First-principles data

Br9 Cs3 Er2 (R-3c, No. 167) by r2SCAN+rVV10 → constant-volume specific heat capacity at 298 K 0.236 J/g·K
F1 O1 V1 (P21, No. 4), at 300 kelvin by r2SCAN+U → third-order force as a percentage of the second-order force for classical thermal displacements 16, percentage contribution of four-phonon processes to the scattering of heat-carrying phonons 4, Wigner coherence term as a percentage of total κL 4
LaIr3B2 (P6/mmm) by r2SCAN → unscreened plasma energy ħω_pl 4.0 eV, Fermi velocity vF (rms) 0.52 ×10⁶ m/s, spin-summed Fermi-level DOS 0.30 per eV per atom, electron–phonon mass-enhancement parameter λ 0.86, transport electron-phonon coupling constant 0.97, energy below which phonons contribute 50% of the transport coupling constant λtr 7.3 meV
Cr2 F6 In1 (C2, No. 5), at 300 kelvin by r2SCAN+U → third-order force as a percentage of the second-order force for classical thermal displacements 21, percentage contribution of four-phonon processes to the scattering of heat-carrying phonons 27, Wigner coherence term as a percentage of total κL 35
B1 N3 Sr3 (P4/mmm, No. 123) by r2SCAN → calculated energy gap 0.88 eV
Al1 Cu1 S1 Se1 (Cc, No. 9) by r2SCAN (remark: signs depend on the cell's orientation) → piezoelectric coefficient d31 -0.6 pC/N, piezoelectric coefficient d32 0.7 pC/N, piezoelectric coefficient d33 0.0 pC/N, piezoelectric coefficient d35 0.0 pC/N
Bi2 O1 Se2 (Cmc21, No. 36) by r2SCAN+rVV10 → average vibrational frequency of the bismuth atoms 81 cm⁻¹, average vibrational frequency of the oxygen atoms 323 cm⁻¹, average vibrational frequency of the selenium atoms 123 cm⁻¹
Ti2Se (Pnma) by r2SCAN → 1D u_rms(Ti) at 298 K 0.070 Å, 1D u_rms(Se) at 298 K 0.065 Å
face-centered cubic Ni, at 300 kelvin by r2SCAN (remark: metallic, and in good metals electrons carry most of the heat; the lattice part leaves out scattering by electrons, so may be too high) → κe at 300 K (Wiedemann–Franz, PBEsol) 430 W m-1 K-1, lattice component of thermal conductivity (κl) 40 W m-1 K-1, isotopically pure lattice thermal conductivity 50 W m-1 K-1, κph with boundary scattering for 100 nm grains 31 W m-1 K-1, thermal diffusivity of the lattice 11 mm²/s, heat capacity at constant volume (Cv) 3.60 MJ/(m³ K), anharmonic linewidth/frequency (heat-capacity-weighted, %) 0.59; vs measured: thermal conductivity 0.9 W/(cm K) (at 273 or 293 K)
Er3 Ga8 Ir3 (Immm, No. 71) by r2SCAN → resistivity temperature coefficient α at 300 K 0.35 % per K, electrical resistivity at 77 K 12 μΩ·cm, ρ_wire (8 nm, 300 K, best of three axes) 72 μΩ·cm, 300 K current-weighted mean free path of conduction electrons 4.1 nm, Drude relaxation time at 300 K 8.7 fs, κel at 300 K from the Wiedemann–Franz relation 11 W m-1 K-1
CaBr2·6H2O (P321, No. 150) by r2SCAN+rVV10 and r2SCAN → max. longitudinal piezo coefficient e 0.01 C/m2, highest longitudinal piezoelectric charge constant d 0.5 pC/N, largest shear piezoelectric strain coefficient 3.0 pC/N, absolute value of the hydrostatic piezoelectric modulus dh 0.0 pC/N, maximum longitudinal piezoelectric voltage coefficient 9.9 mV m/N, largest electromechanical coupling k_t² 0.0 %
In3 La1 Te6 Y2 (C2/m, No. 12) by r2SCAN+rVV10 (remark: may be too low, without LO-TO splitting) → phonon cut-off frequency ν_max 181 cm⁻¹
Al2 Ba1 O4 (Ama2, No. 40) by r2SCAN → highest polar longitudinal optical phonon frequency 958 cm⁻¹
B2 N4 Sr3 (Pm-3m, No. 221), hole carriers by r2SCAN with spin–orbit coupling → Seebeck coefficient α for a doping density of 1e+18/cm³ at 600 K 667 μV K⁻¹, Seebeck coefficient α for a doping density of 1e+19/cm³ at 600 K 469 μV K⁻¹, Seebeck coefficient α for a doping density of 1e+20/cm³ at 600 K 275 μV K⁻¹, Seebeck coefficient α for a doping density of 1e+21/cm³ at 600 K 106 μV K⁻¹
O8 S2 Ti1 (R3, No. 146) by r2SCAN → static dielectric constant 15.3
SrPbSiO4 (P212121) by r2SCAN → frequency of the most intense Raman mode 236 cm⁻¹, strongest Raman peak area as % of total spectral area 23, differential Raman cross section per unit volume of the strongest line 180 ×10⁻⁹ per cm per sr, total Raman efficiency S_tot 760 ×10⁻⁹ per cm per sr, directionally averaged high-frequency permittivity 3.86